Computed values

When BaHg2TcF8 (space group P-1) is calculated with r2SCAN, the Ba 5p PDOS per atom integrated over occupied states is 6.0, the VBM-referenced center of mass of the occupied Ba 5p partial DOS is -11.15 eV, the Hg 5d PDOS per atom integrated over occupied states is 9.9, the VBM-referenced center of mass of the occupied Hg 5d partial DOS is -5.59 eV, the Tc 4d PDOS per atom integrated over occupied states is 4.5 and the VBM-referenced center of mass of the occupied Tc 4d partial DOS is -3.34 eV.

We ran r2SCAN+rVV10 on K3SnCl6 (space group R-3, No. 148) and found that its K 3p PDOS per atom integrated over occupied states is 6.0, its VBM-referenced center of mass of the occupied K 3p partial DOS is -12.69 eV, its Sn 5s PDOS per atom integrated over occupied states is 1.5, its VBM-referenced center of mass of the occupied Sn 5s partial DOS is -5.97 eV, its Sn 5p PDOS per atom integrated over occupied states is 1.6 and its Cl 3p PDOS per atom integrated over occupied states is 5.6.

When Ba2In3Ga4Sn (space group P-4m2) is calculated with r2SCAN, the Ba 5p PDOS per atom integrated over occupied states is 5.9, the normalized first moment of the occupied Ba 5p projected density of states about EF is -14.18 eV, the In 5s PDOS per atom integrated over occupied states is 1.1, the normalized first moment of the occupied In 5s projected density of states about EF is -5.89 eV, the In 5p PDOS per atom integrated over occupied states is 2.2 and the normalized first moment of the occupied In 5p projected density of states about EF is -3.24 eV.

We ran r2SCAN on TiW5 (space group Cmmm) and found that its Ti 3d PDOS per atom integrated over occupied states is 2.9, its normalized first moment of the occupied Ti 3d projected density of states about EF is -1.73 eV, its W 5d PDOS per atom integrated over occupied states is 5.0 and its normalized first moment of the occupied W 5d projected density of states about EF is -2.53 eV.

We ran r2SCAN+U+rVV10 on MnC2O4·3H2O (space group Pcca) and found that its O 2p PDOS per atom integrated over occupied states is 4.9 and its VBM-referenced center of mass of the occupied O 2p partial DOS is -4.64 eV.

We ran r2SCAN+rVV10 on C32H16GeI4N8 (space group P-1) and found that its N 2p PDOS per atom integrated over occupied states is 3.5, its VBM-referenced center of mass of the occupied N 2p partial DOS is -5.12 eV, its H 1s PDOS per atom integrated over occupied states is 0.7, its VBM-referenced center of mass of the occupied H 1s partial DOS is -6.16 eV, its I 5p PDOS per atom integrated over occupied states is 5.2 and its VBM-referenced center of mass of the occupied I 5p partial DOS is -1.66 eV.

We ran r2SCAN on BaAlSi4O3N5 (space group Cmc21, No. 36) and found that its O 2p PDOS per atom integrated over occupied states is 5.2, its VBM-referenced center of mass of the occupied O 2p partial DOS is -4.16 eV, its N 2p PDOS per atom integrated over occupied states is 4.6 and its VBM-referenced center of mass of the occupied N 2p partial DOS is -3.70 eV.

When CaRhGeSi2 (space group I4mm, No. 107) is calculated with r2SCAN, the Rh 4d PDOS per atom integrated over occupied states is 8.5, the normalized first moment of the occupied Rh 4d projected density of states about EF is -3.38 eV, the Ge 4s PDOS per atom integrated over occupied states is 1.5, the normalized first moment of the occupied Ge 4s projected density of states about EF is -8.70 eV, the Ge 4p PDOS per atom integrated over occupied states is 3.1 and the normalized first moment of the occupied Ge 4p projected density of states about EF is -3.45 eV.